1. Al6MoO12 (R-3): DFT-HSE06 magnetic moment 0.00 μB/atom
2. TmCuAsO (P4/nmm): DFT-r2SCAN (remark: 4f moments left out) magnetic moment 0.00 μB/atom
3. Bi13As2 (C2/m): r²SCAN+rVV10 magnetic moment 0.00 μB/atom
4. La6PoO12 (R-3): DFT-r2SCAN magnetic moment 0.00 μB/atom
5. Na12Li4In4GeTe12 (I23): DFT-HSE06 magnetic moment 0.00 μB/atom
6. Nb8C7 (Fm-3m): DFT-r2SCAN magnetic moment 0.00 μB/atom
7. Lu5Pb3Ge (Cmc21): DFT-r2SCAN magnetic moment 0.00 μB/atom
8. CuZn2InS4 (I-4): DFT-HSE06 magnetic moment 0.00 μB/atom
9. HfTiC2 (R-3m): DFT-r2SCAN magnetic moment 0.00 μB/atom
10. Rb4LiSn8TeBr19 (P1): HSEsol magnetic moment 0.00 μB/atom
11. Ti2GeO6 (Pnnm): DFT-r2SCAN magnetic moment 0.00 μB/atom
12. Cu3Sn2Si3P6 (I-43m): DFT-PBEsol magnetic moment 0.00 μB/atom
13. SrCaAlSi2 (Pnma): DFT-PBEsol magnetic moment 0.00 μB/atom
14. Cd2Ni3O8 (C2/m): r²SCAN+U+rVV10 magnetic moment 0.00 μB/atom
15. Zn3AsP (Pmm2): r²SCAN+rVV10 magnetic moment 0.00 μB/atom
16. Fe7GaTe8 (C2): DFT-r2SCAN magnetic moment 0.00 μB/atom
17. Ge3SiS8 (C2): optB86b-vdW magnetic moment 0.00 μB/atom
18. Sr2TiTaO6 (I4/m): DFT-r2SCAN magnetic moment 0.00 μB/atom
19. AlC6As (P63mc): DFT-r2SCAN magnetic moment 0.00 μB/atom
20. germanium(II) sulfide (P63mc): HSE06+D3 magnetic moment 0.00 μB/atom
21. Mn2HF3 (P21/c): r²SCAN+U magnetic moment 0.00 μB/atom
22. LiZnInP2 (P-4m2): DFT-HSE06 magnetic moment 0.00 μB/atom
23. BaZn2(AsO4)2 (R-3): DFT-r2SCAN magnetic moment 0.00 μB/atom
24. NbMo (Pm-3m): DFT-r2SCAN magnetic moment 0.00 μB/atom